Calculated properties

r2SCAN+rVV10 predicts that amorphous In2O3 (remark: a learned potential made the glass) has a Cahill-Pohl minimum thermal conductivity at 300 K of 0.88 W/(m K), a Cahill-Pohl minimum thermal conductivity at high temperature of 0.98 W/(m K), a longitudinal speed of sound of 5.03 km/s and a transverse speed of sound of 2.45 km/s.

r2SCAN+rVV10 predicts that a-(ZrO2)0.758(Ta2O5)0.205(Nb2O5)0.037 (remark: a learned potential made the glass) has a Cahill-Pohl minimum thermal conductivity at 300 K of 0.93 W/(m K), a Cahill-Pohl minimum thermal conductivity at high temperature of 1.0 W/(m K), a longitudinal speed of sound of 4.93 km/s and a transverse speed of sound of 2.65 km/s.

r2SCAN+rVV10 gives a-(Al2O3)0.307(SiO2)0.275(HfO2)0.248(TiO2)0.17 (remark: a learned potential made the glass) a Cahill-Pohl minimum thermal conductivity at 300 K of 1.2 W/(m K), a Cahill-Pohl minimum thermal conductivity at high temperature of 1.4 W/(m K), a longitudinal speed of sound of 6.11 km/s and a transverse speed of sound of 3.31 km/s.

r2SCAN+rVV10 gives a-Ge31As31S38 (at.%) (remark: a learned potential made the glass; its conductivities tend to be high) a Cahill-Pohl minimum thermal conductivity at 300 K of 0.43 W/(m K), a Cahill-Pohl minimum thermal conductivity at high temperature of 0.44 W/(m K), a longitudinal speed of sound of 3.18 km/s and a transverse speed of sound of 1.79 km/s.

r2SCAN+rVV10 gives a-(HfO2)0.47(ZrO2)0.4(TiO2)0.13 (remark: a learned potential made the glass) a Cahill-Pohl minimum thermal conductivity at 300 K of 1.0 W/(m K), a Cahill-Pohl minimum thermal conductivity at high temperature of 1.2 W/(m K), a longitudinal speed of sound of 5.36 km/s and a transverse speed of sound of 2.79 km/s.

r2SCAN+rVV10 gives amorphous Hf40Si34Al26 oxynitride with 50% N (remark: a learned potential made the glass) a Cahill-Pohl minimum thermal conductivity at 300 K of 1.1 W/(m K), a Cahill-Pohl minimum thermal conductivity at high temperature of 1.3 W/(m K), a longitudinal speed of sound of 5.94 km/s and a transverse speed of sound of 3.22 km/s.

r2SCAN+rVV10 gives a-Ge5Se63S32 (at.%) (remark: a learned potential made the glass; its conductivities tend to be high) a Cahill-Pohl minimum thermal conductivity at 300 K of 0.25 W/(m K), a Cahill-Pohl minimum thermal conductivity at high temperature of 0.25 W/(m K), a longitudinal speed of sound of 2.08 km/s and a transverse speed of sound of 1.12 km/s.

r2SCAN+rVV10 gives amorphous Al59La41 oxide (remark: a learned potential made the glass) a Cahill-Pohl minimum thermal conductivity at 300 K of 0.96 W/(m K), a Cahill-Pohl minimum thermal conductivity at high temperature of 1.1 W/(m K), a longitudinal speed of sound of 5.48 km/s and a transverse speed of sound of 2.88 km/s.

r2SCAN+rVV10 predicts that a-Si83N17 (at.%, 2.543 g/cc) (remark: a learned potential made the glass) has a Cahill-Pohl minimum thermal conductivity at 300 K of 1.2 W/(m K), a Cahill-Pohl minimum thermal conductivity at high temperature of 1.5 W/(m K), a longitudinal speed of sound of 8.09 km/s and a transverse speed of sound of 4.52 km/s.

r2SCAN+rVV10 gives a-Ge20Sb26Se5S49 (at.%) (remark: a learned potential made the glass; its conductivities tend to be high) a Cahill-Pohl minimum thermal conductivity at 300 K of 0.33 W/(m K), a Cahill-Pohl minimum thermal conductivity at high temperature of 0.34 W/(m K), a longitudinal speed of sound of 2.67 km/s and a transverse speed of sound of 1.47 km/s.

r2SCAN+rVV10 predicts that a-(TiO2)0.571(La2O3)0.243(Al2O3)0.186 (remark: a learned potential made the glass) has a Cahill-Pohl minimum thermal conductivity at 300 K of 0.99 W/(m K), a Cahill-Pohl minimum thermal conductivity at high temperature of 1.1 W/(m K), a longitudinal speed of sound of 5.49 km/s and a transverse speed of sound of 2.86 km/s.

r2SCAN+rVV10 gives a-Ge42As17Sb10Te31 (at.%) (remark: a learned potential made the glass; its conductivities tend to be high) a Cahill-Pohl minimum thermal conductivity at 300 K of 0.35 W/(m K), a Cahill-Pohl minimum thermal conductivity at high temperature of 0.36 W/(m K), a longitudinal speed of sound of 2.89 km/s and a transverse speed of sound of 1.62 km/s.

r2SCAN+rVV10 predicts that a-In2O3–Ga2O3–ZnO (71.7 mol% In2O3, 17 mol% Ga2O3, 11.3 mol% ZnO) (remark: a learned potential made the glass) has a Cahill-Pohl minimum thermal conductivity at 300 K of 0.89 W/(m K), a Cahill-Pohl minimum thermal conductivity at high temperature of 0.99 W/(m K), a longitudinal speed of sound of 4.94 km/s and a transverse speed of sound of 2.45 km/s.

r2SCAN+rVV10 predicts that a-(Ta2O5)0.48(Al2O3)0.146(ZrO2)0.293(SiO2)0.081 (remark: a learned potential made the glass) has a Cahill-Pohl minimum thermal conductivity at 300 K of 0.84 W/(m K), a Cahill-Pohl minimum thermal conductivity at high temperature of 0.92 W/(m K), a longitudinal speed of sound of 4.41 km/s and a transverse speed of sound of 2.39 km/s.

r2SCAN+rVV10 predicts that a-(ZrO2)0.67(GeO2)0.05(TeO2)0.28 (remark: a learned potential made the glass) has a Cahill-Pohl minimum thermal conductivity at 300 K of 0.89 W/(m K), a Cahill-Pohl minimum thermal conductivity at high temperature of 0.99 W/(m K), a longitudinal speed of sound of 4.86 km/s and a transverse speed of sound of 2.65 km/s.

r2SCAN+rVV10 gives a-Ge36Se64 (at.%) (remark: a learned potential made the glass; its conductivities tend to be high) a Cahill-Pohl minimum thermal conductivity at 300 K of 0.27 W/(m K), a Cahill-Pohl minimum thermal conductivity at high temperature of 0.28 W/(m K), a longitudinal speed of sound of 2.32 km/s and a transverse speed of sound of 1.27 km/s.